Computed values

Within r2SCAN, La$_5$NO$_2$Se$_4$ (space group #12) (remark: doubtful) is found to have an average electron effective mass of 1.46 m₀.